Computed values

Mg3Te2S (#9), at 0.5 GPa; r²SCAN+D3(BJ)-ATM; mean electronic relative permittivity: 4.707; long-wavelength refractive index (mean over directions): 2.170
scandium aluminum telluride ScAlTe3 (#11); PBEsol (remark: doubtful); mean electronic relative permittivity: 9.089; long-wavelength refractive index (mean over directions): 3.015
rubidium lead thallium bromide RbPbTlBr6 (#149), -0.75% biaxial strain in the (11-20) plane; PBEsol; mean electronic relative permittivity: 3.730; long-wavelength refractive index (mean over directions): 1.931
CuAlSTe (#24); PBEsol (remark: doubtful); mean electronic relative permittivity: 8.884; long-wavelength refractive index (mean over directions): 2.981